Calculated properties

[LAK on r2SCAN geometries] a-InZnO (In:Zn = 1:5), O atom (bonded to 1 In and 3 Zn; 3.15 Å from the defect) at an O vacancy holding one H (charge +1; as H on metal; the missing O was bonded to 4 Zn; nearest metals Zn at 1.8 Å, Zn at 1.8 Å, Zn at 2.4 Å, Zn at 2.9 Å and Zn at 3.1 Å) (remark: such values missed their lab check; a learned potential made the glass): quadrupole coupling C_Q of ¹⁷O = -2.00 MHz